Calculated properties

With DFT (r2SCAN), we obtain for the (20-1) facet of Al1 Gd2 Ge2 [C2/c, monoclinic] (Gd-terminated, with Ge beneath) a work function Φ of 3.53 eV.
Calculations on the (001) facet of La2 N1 Sb1 [P4/nmm, tetragonal] (La-terminated, with Sb beneath) with r2SCAN+rVV10 yield a work function Φ of 3.65 eV.